Computed values

According to MACE-MPA-0 (machine-learned potential), magnesium antimonide (MgSb2) in Pna21 has a cell volume per atom of 36.1 Å^3/atom.